First-principles data

According to HSE06, tetragonal MgNb₂Ru₃ [P4/mmm, no. 123] has a calculated band gap of 0.00 eV.